Computed values

With r2SCAN meta-GGA, we obtain for a CaI6KSb(11-20) slab (P312) (11.8 Å film) an electron affinity of 4.3 eV.